crystal & symmetry & method & remark & compression modulus [GPa] \\
\hline
Ba4SbTe2Cl & #139 & DFT-PBEsol & - & 29 \\
SrScAs & #129 & PET-OMat-S (machine-learned potential) & - & 21 \\
ordered AlAs0.2Sb0.8 & #44 & DFT-PBEsol & - & 57 \\
LaLuW3O12 & Cc & PET-OMAD-S (machine-learned potential) & - & 48 \\
TiCu2Al & #194 & DFT-PBEsol & - & 144 \\
Cs2MgBr4 & #139 & DFT-PBEsol & - & 17 \\
Li2Ba2ZrS5 & #12 & PET-OMat-S (machine-learned potential) & - & 41 \\
Pd6In3Sn5 & #8 & PET-OMAD-S (machine-learned potential) & - & 98 \\
BaZnIn & #12 & PET-OMat-S (machine-learned potential) & doubtful: it relaxed to a cell whose proportions differ from the given one's by over 8% & 26 \\
In3Ga2AlN3As3 & Cm & PET-OMAD-S (machine-learned potential) & - & 88 \\
W4Pt4AgAu3 & #107 & EAM (force field) & doubtful: it relaxed to a cell whose proportions differ from the given one's by over 8% & 155 \\
Y4Ir3Au & #123 & HISS & - & 127 \\
ScPtAl & Pnma & DFT-PBEsol & - & 134 \\
MoAlSb & #107 & SevenNet-0 (machine-learned potential) & - & 121 \\
MgNi3 & #115 & DFT-PBEsol & - & 155 \\
ordered BaAl1.5Ga0.5Se4 & #6 & DFT-r2SCAN & - & 30 \\